compound & symmetry & case & theory & remark & result \\
\hline
CdZn3Te2Se2 & Amm2 & - & r²SCAN & - & electron band mass 0.11 m₀ \\
GaAl2P2Sb & I-4m2, tetragonal & +1% (001) biaxial strain & r²SCAN & - & calculated Eg^dir 1.302 eV \\
hafnon (HfSiO4) & - & (001) biaxial strain, ε∥ = +3%, ε⊥ = 0 & r²SCAN & - & average distance from each atom to its closest neighbor 1.734 Å; shortest Hf–X distance (X in the first shell) 2.198 Å; distance from Hf to its farthest first-shell neighbor 2.262 Å \\
YGaO3 & R3c, rhombohedral & - & HSE & - & calculated bandgap 5.62 eV \\
Sc2InAlN4 & R-3m, rhombohedral & +2% strain along the [0001] axis, no transverse cell relaxation & r²SCAN & - & strain energy per atom 5.697 meV/atom; uniaxial stress σ (positive in tension) 8.705 GPa \\
HfZr2S6 & C2/m, monoclinic & - & r²SCAN & - & direction-averaged hole mass mh (harmonic mean) 0.696 m₀; maximum zone-centre vibrational frequency of the computational cell 406.8 cm-1; energy relative to the composition-weighted average of ZrS2 and HfS2 in their C2/m forms -0.131 meV/atom \\
SrP2O6 & P-31m, trigonal & - & GGA-PBEsol & - & elastic tensor component C33 211.6 GPa; elastic tensor component C44 56.97 GPa; Voigt-Reuss-Hill Poisson ratio ν_VRH 0.261; polycrystalline longitudinal sound velocity 8.004 km s⁻¹; aggregate shear-wave velocity VS 4.551 km s⁻¹; Debye temperature from elastic constants 680.4 K \\
AuCd2GaTe4 & I-42m, tetragonal & - & SevenNet-0 (machine-learned potential) & - & modulus of rigidity (Hill average) 9.71 GPa; aggregate Young's modulus Y (VRH) 26.82 GPa; elastic tensor component C11 45.91 GPa; elastic tensor component C12 33.12 GPa; elastic tensor component C13 33.26 GPa; elastic tensor component C33 45.72 GPa \\
Na3InI2Cl4 & P-1 & +2% biaxial strain in the (001) plane & r²SCAN & without LO-TO splitting & highest Γ-point phonon frequency 220 cm-1 \\
Fr2TlGaCl6 & Fm-3m & on the lattice of Fr2TlInCl6 & r²SCAN & - & static dielectric constant ε0 16.8 \\
ScZrV2As2 & I4mm, tetragonal & - & PET-OMAD-S (machine-learned potential) & - & average volume per atom 16.1 A^3/atom \\
YRu2P2 & I4/mmm, tetragonal & under +3.38% shear between [100] and [001] & r²SCAN & - & near-Fermi-level density of states (DOS, window half-width ≈ 0.2 eV) 0.353 states/eV per atom; strain energy per atom 5.142 meV/atom; τ_shear 3.116 GPa \\